gaseous AlBrI⁻, singlet, anion of: bromoiodoaluminium
functional: ωB97X-D3(BJ)
Al Hirshfeld charge: -0.12 e
Br Hirshfeld charge: -0.42 e
I Hirshfeld charge: -0.46 e

fully strained (unrelaxed in-plane) epitaxial Ru layer on Au(111)
functional: rev-vdW-DF2
remark: the same calculation in r2SCAN+rVV10 missed its lab check on wetting
formation energy per atom of monolayer 1 relative to the unstrained bulk metal (negative = wetting): 1.82 eV
ΔE per atom for adding monolayer 2 from unstrained bulk metal: -0.22 eV
ΔE per atom for adding monolayer 3 from unstrained bulk metal: 0.24 eV
Δγ for the first monolayer, bulk-metal reference: 3.94 J m-2
energy released per atom on forming the first monolayer from free gas-phase atoms (positive if exothermic): 5.34 eV
energy change per atom on swapping the first monolayer with the substrate's outermost layer: -0.63 eV

a single Cu adatom on monolayer 1T-SnS2, unreacted with the surface
functional: rev-vdW-DF2
remark: the same calculation in r2SCAN+rVV10 missed its lab check
atomic binding energy to the surface, referenced to the atom in vacuum (positive if bound): 2.93 eV

CH/Cu(111), 0.9 nm² cell
functional: rev-vdW-DF2
remark: the surface itself rearranges; at best metastable in rev-vdW-DF2
work function at an adsorbate density of 8.9 nm⁻²: 4.13 eV
average QTAIM (Bader) charge per adsorbate at 8.9 nm⁻²: -0.60 e